Calculations on a free-standing (001) film of 6 cation layers cut from polar orthorhombic (Pca21) HfO2 (polar axis c, 1×2 cell, with 1 × (O²⁻ added on the positive face and O²⁻ taken off on the negative face) per 52 Å² cell) with r2SCAN+rVV10 (remark: not checked against measurements; the k-mesh can miss a band edge) yield a surface ionization energy at the positive end of the polarization of 7.59 eV, an ionisation potential at the negatively polarised face of 8.11 eV, an electron affinity E$_{vac}$ − E$_C$ on the side with positive bound polarization charge of 3.36 eV, a P− surface electron affinity of 3.88 eV and a calculated VBM–CBM gap (counting any surface states) of 4.23 eV. With r2SCAN+rVV10, we obtain for a free-standing ($\bar{1}$01) slab of monoclinic (P21/c) ZrO$_2$ with 8 cation layers (HCl coverage of 3 per 35 Å² on each side) (remark: the same calculation in HSE06 missed its lab check; sensitive to the arrangement of H; the k-mesh can miss a band edge) an ionization energy from the bulk VBM averaged over both surfaces of 8.49 eV. Calculations on an unsupported 6-cation-layer (001) slab cleaved from ferroelectric o-Hf$_{0.5}$Zr$_{0.5}$O$_2$ (Pca21) (polar axis c, Hf and Zr in alternate planes, at -1.5% biaxial strain, with 1 × (OH⁻ added on the positive face and H⁺ added on the negative face) per 26 Å² cell) with HSE06 on r2SCAN+rVV10 geometries (remark: not checked against measurements; sensitive to the arrangement of H; the k-mesh can miss a band edge) yield a surface ionization energy at the positive end of the polarization of 7.06 eV, an ionisation potential at the negatively polarised face of 7.46 eV, an electron affinity E$_{vac}$ − E$_C$ on the side with positive bound polarization charge of 2.31 eV, a P− surface electron affinity of 2.71 eV and a calculated VBM–CBM gap (counting any surface states) of 4.75 eV. Calculations on an isolated slab of 6 cation layers cleaved from bulk rutile SnO$_2$ (P42/mnm) along the (101) plane (27 Å² surface cell, 1 × (one O swapped for 2 F) on each of the top and bottom faces) with r2SCAN+rVV10 (remark: the same calculation in HSE06 missed its lab check; the k-mesh can miss a band edge) yield an ionization energy from the bulk VBM averaged over both surfaces of 9.11 eV.